{"compound": "tetragonal AgNi2VS4", "space_group": "P-42m", "system": "+2% biaxial strain in the (001) plane", "method": "v2-sregTM", "near-EF spin polarization [%]": -81.26, "largest on-site spin moment [μ_B]": 0.644}
{"compound": "monoclinic Fe3Ru2Pt4Ni3", "space_group": "P2/m", "method": "PBEsol", "remark": "not the ground state", "ΔEf [eV atom⁻¹]": -0.05}
{"compound": "tetragonal LaPtPb2Si", "space_group": "I4mm", "system": "-2.4% uniaxial strain along [110]", "method": "optB88-vdW", "volume [Å^3/atom]": 25.7}
{"compound": "trigonal UBi2O6", "space_group": "P-3m1", "system": "+1% biaxial strain in the (0001) plane", "method": "r2SCAN", "unit-cell parameter a [Å]": 3.940, "c lattice constant [Å]": 9.389, "crystal density [g/cc]": 9.892, "average nearest-neighbor distance [Å]": 2.199, "shortest U–neighbor distance in the first coordination shell [Å]": 1.979, "maximum first-shell bond length around uranium [Å]": 1.979}
{"compound": "orthorhombic NbRuCoPt", "space_group": "Pmmm", "method": "r2SCAN", "unit-cell parameter a [Å]": 3.742, "b-axis lattice constant [Å]": 3.771, "c lattice constant [Å]": 3.956, "crystal density [g/cc]": 13.33, "average nearest-neighbor distance [Å]": 2.656, "shortest Nb–neighbor distance in the first coordination shell [Å]": 2.656}
{"compound": "orthorhombic In2SnS4", "space_group": "Cmcm", "method": "MACE-MPA-0 (machine-learned potential)", "B0 [GPa]": 58}
{"compound": "hexagonal Mg2CoSn", "space_group": "P6_3/mmc", "method": "SevenNet-l3i5 (machine-learned potential)", "volume [Å^3/atom]": 17.9}
{"compound": "tetragonal FePt4Ni4", "space_group": "I4/mmm", "system": "-0.8% uniaxial strain along [100]", "method": "MACE-MPA-0 (machine-learned potential)", "volume [Å^3/atom]": 13.3}